Formula	Symmetry	System	Theory	Remark	Result
Ba3Tb2O5Cl2	I4/mmm	-	HSEsol	-	computed band gap 3.31 eV
Ta5NbSi4	P4/m	-	r²SCAN	-	ΔH_f -0.60 eV/atom
ordered SnTaTe0.25Se0.75	I4mm	-2% biaxial strain in the (001) plane	AM05	-	N(E) within ~0.4 eV of E_F 0.518 states/eV per atom
La2Ni3ZnSb4	P-4m2	-	HSE06	doubtful: the average over energy may be far from the value at the Fermi level itself, and can even change the other way	N(E) within ~0.2 eV of E_F 0.266 states/eV per atom